Computed values

CaIrSn in Pnma by r²SCAN → ρ_calc 8.94 g/cm³, energy above the convex hull of competing phases 1 meV atom⁻¹, cohesive energy of the solid 4.80 eV/atom, DOS(E_F) 0.52 per eV per atom
(101) AgCu2SbS4 surface in I-4 by r²SCAN+rVV10 → E_surf 0.50 J/m^2
Cu8Ge in I4/mmm by r²SCAN, quasi-harmonic to first order → r²SCAN orientation-averaged coefficient of linear thermal expansion at 300 K 16.5 10⁻⁶/K, r2SCAN average linear TEC in the range 300–1000 K 17.2 10⁻⁶/K, thermodynamic Gruneisen parameter γ_th at T = 300 K from the r2SCAN meta-GGA 2.24, constant-volume thermal pressure coefficient at 300 K from the r2SCAN functional 7.46 MPa/K
Li2ZrWO6 in R3 by r²SCAN → hydrostatic piezoelectric coefficient d_h 3.9 pC/N, lowest principal piezoelectric d coefficient (E ∥ polar axis) -0.6 pC/N, maximum shear-mode piezoelectric charge coefficient 34.5 pC/N, largest squared coupling factor of the thickness-shear mode 23.3 %
CdMn2Cl6 in P-31m by r²SCAN+U+rVV10 → volume 23.5 Å³ per atom
HfGe2O6 in C2/c by HSE06 → calculated direct band gap 6.00 eV, calculated band gap with SOC 5.97 eV
Ho2Ga3Si in P6/mmm, spin-orbit: if heavy by r²SCAN → ω_log (r2SCAN, with any SOC correction) 10.0 meV, defect-free London length λ_L calculated with r2SCAN, including the spin-orbit correction if any 60 nm, coherence length ξ of the defect-free superconductor from r2SCAN, with any correction for spin-orbit interaction 1142 nm, product λ⟨ω²⟩ of EPC constant and mean square phonon frequency in r2SCAN, with any SOC correction 104 meV²
CaBi2Te4 in R-3m by HSE06 → magnetic moment 0.00 Bohr magnetons per atom